DFT results

r2SCAN+rVV10 run on Sr2BiF (space group #64) finished: hole effective mass along the a axis = 0.18 m0, hole effective mass along the c axis = 0.38 m0, b-axis hole effective mass = 0.90 m0
r²SCAN run on CsPuSnF6 (space group #1) finished: CBM effective mass = 29.00 m0
r²SCAN run on Mg2HgS3 (space group #43) finished: elastic modulus c11 = 90.3 GPa, elastic modulus c12 = 34.2 GPa, elastic modulus c13 = 52.1 GPa, elastic modulus c22 = 90.5 GPa, elastic modulus c23 = 52.1 GPa, elastic modulus c33 = 73.4 GPa
r²SCAN run on CaAg6In6 (space group Immm) finished: cell volume per atom = 21.1 A^3/atom
r²SCAN run on platinum diarsenide (space group #58) finished: N_5d(EF) of Pt in states/(eV·Pt atom) = 0.060, N_4s(EF) of As in states/(eV·As atom) = 0.017, N_4p(EF) of As in states/(eV·As atom) = 0.080
r2SCAN+rVV10 shifted to the HSE06 gap run on Sr2ZnAsP (space group #11) finished: n (λ = 589 nm, E at 5° to c) = 3.35, refractive index nb at 589 nm = 3.96, n(589 nm) nearly ⊥ bc = 4.43
r2SCAN+U run on Na2InCrF8 (space group #65) finished: VB1–VB2 splitting in the spin channel of the VBM = 0.00 eV, energy distance to the opposite-spin VBM = 2.05 eV
r²SCAN run on ZrCo4Al (space group #216) finished: cell volume per atom = 13.0 A^3/atom
r²SCAN run on La4Ce3YN8 (space group #166) finished: worst-axis resistivity scaling figure of merit ρ0 × λ = 32.3 ×10⁻¹⁶ Ω m², charge-current spin polarization Pj = -44 %
r²SCAN run on SrBi15Ti12O48 (space group #1) finished: theoretical E_gap with SO coupling = 0.16 eV
r²SCAN run on NiCuSn (space group #131) finished: mean net atomic charge of Ni from Bader analysis = -0.34 e, mean net atomic charge of Cu from Bader analysis = -0.06 e, mean net atomic charge of Sn from Bader analysis = 0.40 e
r2SCAN+rVV10 run on Fr3IBr2 (space group #164) finished: electron effective mass in the ab plane = 0.34 m0, electron effective mass me* along the c direction = 0.33 m0